Simulation summary

formula & symmetry & method & result \\
\hline
SnGe$_2$N$_4$ & No. 11 & PBEsol & polycrystalline shear modulus in the Voigt-Reuss-Hill approximation 54.48 GPa; aggregate Young's modulus Y (VRH) 146.8 GPa; highest Γ-point phonon frequency of the simulation cell 881.4 1/cm; energy relative to the composition-weighted average of Sn$_3$N$_4$ and Ge$_3$N$_4$ in their P63/m forms 34.87 meV atom⁻¹; ν$_{VRH}$ 0.347; Vickers hardness H$_V$ from an empirical formula 8.226 GPa \\
CdZnGeO$_4$ & No. 51 & MACE-MPA-0 (machine-learned potential) & polycrystalline shear modulus in the Voigt-Reuss-Hill approximation 53.15 GPa; aggregate Young's modulus Y (VRH) 141.5 GPa; highest Γ-point phonon frequency of the simulation cell 703.2 1/cm; ν$_{VRH}$ 0.331; isotropic aggregate V$_P$ 5.872 km s⁻¹; v$_t$ (polycrystal) 2.953 km s⁻¹ \\
Ga2PSb & C2 & r2SCAN & polycrystalline shear modulus in the Voigt-Reuss-Hill approximation 43.48 GPa; aggregate Young's modulus Y (VRH) 107.2 GPa; ν$_{VRH}$ 0.233; isotropic aggregate V$_P$ 5.003 km s⁻¹; v$_t$ (polycrystal) 2.951 km s⁻¹; Debye temperature from elastic constants 336.1 K \\
Ba$_3$ZrSn$_2$O$_9$ & No. 164 & rigid-ion Morse (force field) & polycrystalline shear modulus in the Voigt-Reuss-Hill approximation 94.83 GPa; aggregate Young's modulus Y (VRH) 237.9 GPa; highest Γ-point phonon frequency of the simulation cell 844.5 1/cm; energy relative to the composition-weighted average of BaSnO$_3$ and BaZrO$_3$ in their Pm$\bar{3}$m forms -0.210 meV atom⁻¹; ν$_{VRH}$ 0.254; isotropic aggregate V$_P$ 6.478 km s⁻¹ \\
RuRhAl2 & P4/mmm & PET-OMAD-S (machine-learned potential) & polycrystalline shear modulus in the Voigt-Reuss-Hill approximation 111.7 GPa; aggregate Young's modulus Y (VRH) 282.1 GPa; C$_{11}$ 348.7 GPa; C$_{12}$ 111.8 GPa; C$_{13}$ 133.2 GPa; C$_{33}$ 330.7 GPa \\
TiTa3Mo4 & Cmm2 & MACE-MPA-0 (machine-learned potential) & polycrystalline shear modulus in the Voigt-Reuss-Hill approximation 71.07 GPa; aggregate Young's modulus Y (VRH) 193.1 GPa; ν$_{VRH}$ 0.358 \\
LiAgNb$_2$Te$_6$ & No. 12 & PET-OMat-S (machine-learned potential) & polycrystalline shear modulus in the Voigt-Reuss-Hill approximation 18.69 GPa; aggregate Young's modulus Y (VRH) 49.25 GPa; highest Γ-point phonon frequency of the simulation cell 402.9 1/cm \\
Au$_3$CuSn$_4$ & No. 12 & MACE-MPA-0 (machine-learned potential) & polycrystalline shear modulus in the Voigt-Reuss-Hill approximation 17.32 GPa; aggregate Young's modulus Y (VRH) 48.15 GPa; ν$_{VRH}$ 0.390; isotropic aggregate V$_P$ 3.050 km s⁻¹; v$_t$ (polycrystal) 1.297 km s⁻¹; Debye temperature from elastic constants 154.0 K \\